First-principles data

* clean GaAs(001)-c(4×4)β surface, reaction AsH3(g) → AsH2* + H* (dissociative adsorption) at the two atoms of one dimer (bare As and bare As), central dimer of the block, 1.28 nm² surface cell: HSE06-D3(BJ)//r2SCAN+rVV10 (remark: r2SCAN+rVV10 missed its lab check on barriers; other bonds change too) activation energy of the reverse reaction 0.55 eV
* near-interface oxygen vacancy at the Al2O3/In0.5Ga0.5As(001) interface with cation termination, 0.1 Å into the In0.5Ga0.5As from interface 1, the upper cation-terminated (001) face of In0.5Ga0.5As against Al2O3, total charge 0, reaction: the O vacancy + H2 → 2 H on its cations: RPBE (remark: one path at one site in one model; an end point may not be fully relaxed; the path dips below its end; not checked against measurements) reverse reaction barrier 0.68 eV, EFS − EIS 1.35 eV